First-principles data

Compound & System & Theory & Remark & Result \\
\hline
(CH3)2NNH2(a) → CH3N(CH3)NH(a) + H(a) on TiN(100)-N/Ti & - & optB88-vdW//rev-vdW-DF2 & not checked against measurements & ΔE_rxn (species adsorbed separately) 0.17 eV \\
silicon-rich amorphous SiN:H containing 13 at.% hydrogen (modeled as Si52N56H16) & reaction Si-Si + HF → Si-F + H-Si of one molecule with one Si-Si bond, at one representative 2.34 Å bond, attacked Si coordinated to 3 N and 1 Si, leaving Si coordinated to 3 N and 1 Si at 94°, 101° and 129° to that bond & PBE0-D3(BJ) on r2SCAN+rVV10 geometries & the same calculation in r2SCAN+rVV10 missed its lab check on reaction energies; the glass is a bond-switching model; other bonds change too & ΔE_rxn (vs. free molecule + empty glass, negative = favourable) -0.45 eV \\
native-oxide model for ruthenium consisting of a disordered RuO2 layer on Ru(0001) with 3.8 OH per square nanometre & reaction pyridine → C5H5N* (in which its C bonds to the surface's O), in-plane cell area 1.57 nm² & r2SCAN+rVV10 & not checked against measurements; one patch of a glass that a learned potential made & adsorbed-product state energy with respect to the isolated reactants -0.39 eV \\
reaction Ru(Me-amd)(CO)* → Ru(CO)* + Me-amd* on Ru(0001) & Me-amd: N,N'-dimethylacetamidinate & rev-vdW-DF2 & this method puts whole depositions too far uphill & ΔE_rxn (species adsorbed separately) 0.25 eV \\
Al(CH3)3* + MoO2I2* → Al(CH3)3I* + MoO2I* on Mo(321) & - & RPBE//rev-vdW-DF2 & this method puts whole depositions too far uphill & ΔE_rxn (species adsorbed separately) 1.06 eV \\
decomposition of adsorbed Ir(C2H5)Cl2 to adsorbed IrCl2 and adsorbed C2H5 on the Ir(111) surface & - & RPBE//rev-vdW-DF2 & this method puts whole depositions too far uphill; a bond is so stretched that an adsorbate may be little more than its pieces & ΔE_rxn (species adsorbed separately) -0.21 eV \\
hydrogenated amorphous silicon-carbon alloy (a-SiC:H) with 42 at.% H (model composition Si40C44H60) & reaction Si-CH3 + H2O → Si-OH + CH4 of one molecule with one Si-CH3 bond, minimum encountered when sampling such bonds & rev-vdW-DF2 on r2SCAN+rVV10 geometries & the same calculation in r2SCAN+rVV10 missed its lab check on reaction energies; the glass is a bond-switching model & reaction energy (relative to the gas-phase molecule and pristine glass, by-product in the gas phase, negative if exothermic) -1.29 eV \\
bond scission of adsorbed SiCl(CH3)2 that gives Si(CH3)2* and Cl* on tungsten (110) & - & r2SCAN+rVV10//rev-vdW-DF2 & not checked against measurements & ΔE_rxn (species adsorbed separately) -0.87 eV \\
(CH3)3CNH2 ligand loss from Mo((CH3)3CNH2)(NH2)* to give Mo(NH2)* and (CH3)3CNH2* on the Mo/N-terminated β-Mo2N(001) surface & - & RPBE//rev-vdW-DF2 & this method puts whole depositions too far uphill & ΔE_rxn (species adsorbed separately) 0.45 eV \\
reaction SiHOC(CH3)(CHC(CH3)(O))* → SiOC(CH3)(CHC(CH3)(O))* + H* on Ni/Si-terminated NiSi(010) (axes b < a < c) & - & RPBE//rev-vdW-DF2 & not checked against measurements & ΔE_rxn (species adsorbed separately) -0.41 eV \\
the reaction Ta(CO)3* → Ta(CO)2* + CO* on Al-terminated Al3Ta(110) & - & RPBE//rev-vdW-DF2 & this method puts whole depositions too far uphill & ΔE_rxn (species adsorbed separately) 1.03 eV \\
CH2NCH(a) → CHNCH(a) + H(a) on CoAl(110)-Al/Co & - & rev-vdW-DF2 & not checked against measurements & ΔE_rxn (species adsorbed separately) 0.07 eV \\
elementary step CH3CHCH2* → CH3CHCH* + H* on the Ni-terminated (100) surface of δ-Ni2Si (axes b < a < c) & - & optB88-vdW//rev-vdW-DF2 & not checked against measurements & ΔE_rxn (species adsorbed separately) 0.54 eV \\
amorphous SiO2 surface bearing 4.1 OH groups per nm² & reaction O-H* + Hf(NMe2)4 → O-Hf(NMe2)3* + HNMe2 (Hf(NMe2)4 = tetrakis(dimethylamido)hafnium) at a full inhibitor layer of pivalic acid (bound by tBuCOOH + OH* → C5H9O2* + H2O; 2.8 per nm²), less one molecule per cell,, in-plane cell area 1.45 nm² & HSE06-D3(BJ)//r2SCAN+rVV10 & not checked against measurements; one patch of a glass that a learned potential made; the slab has a lower form & adsorbed-product state energy with respect to the isolated reactants -1.97 eV; reaction energy from the separated reactants to the separated products -1.36 eV \\
reaction O2* → 2 O* on Mo/Si-terminated tetragonal MoSi2(110) & - & RPBE//rev-vdW-DF2 & not checked against measurements & ΔE_rxn (species adsorbed separately) -3.84 eV \\
elementary step CH2N* + * → CH2* + N* on θ-CuAl2(001) with Al termination & - & RPBE//rev-vdW-DF2 & not checked against measurements & ΔE_rxn (species adsorbed separately) -0.92 eV \\